Formula; Space group; Functional; ΔH_f [eV atom⁻¹]
Ti3Cu4SiGe; P-62c; PET-OMAD-S (machine-learned potential); -0.4
MnCoAl; I4mm; PBEsol; -0.2